According to r²SCAN+U, Ti4Fe6O15 [P-1] has a m_h at 9° to [100] of 8.8 mₑ and a m_h* (17° from b*) of 19 mₑ.

At the r2SCAN meta-GGA level, Cu3Sc2Se6O18 [P2_1/c] shows an effective mass of holes at 14° to the bc-plane normal of 14 mₑ and a m_h at 14° to [001] of 20 mₑ.

At the r²SCAN+U level, Bi2ZnMnO6 [R3] shows an effective hole mass parallel to the ab plane of 2.5 mₑ and a hole effective mass along the c axis of 4.7 mₑ.

At the r²SCAN+U level, WIn2NaF8 [C2/m] shows a hole effective mass m_h* at 3° from the (001) normal of 0.49 mₑ, a m_h at 3° to [100] of 4.4 mₑ and an effective mass of holes in the b direction of 5.0 mₑ.

At the r²SCAN+rVV10 level, NpGaBr4 [Imma] shows an a-axis hole effective mass of 1.1 mₑ.

According to r²SCAN+rVV10, BaAsSe2 [C2] has a hole effective mass perpendicular to the bc plane of 0.47 mₑ, an effective mass of holes in the b direction of 1.2 mₑ and a hole effective mass along the c axis of 2.5 mₑ.

At the r²SCAN+U+rVV10 level, CsNiRuCl6 [P312] shows an effective hole mass parallel to the ab plane of 9.8 mₑ and a hole effective mass along the c axis of 45 mₑ.

According to r2SCAN meta-GGA, PtLiRb3O4 [C2/c] has an effective hole mass 25° away from the [101] direction of 6.6 mₑ and an effective mass of holes in the b direction of 13 mₑ.